Computed values

## SiO2/4H-SiC(1-100) stack, Si atom (bonded to 2 O at 1.64 to 1.66 Å, 1 C at 1.87 Å and 1 Si at 2.51 Å; 1.5 Å from the defect's centre; 0.4 Å into the amorphous SiO2 from the interface) at an O vacancy (charge 0; 0.3 Å into the amorphous SiO2 from the interface) in a stack
PBEsol ΔSCF on HSE06 geometries results
remark: atoms' shifts narrowly missed their lab check; one small model of the interface; the frozen core made Si's shifts 12% too large in test molecules
core-level Si 2p binding-energy shift (relative to the same atom without the defect): -0.69 eV
initial-state part of the Si 2p shift (relative to the same atom without the defect): -0.07 eV
final-state (screening) part of the Si 2p shift (relative to the same atom without the defect): -0.62 eV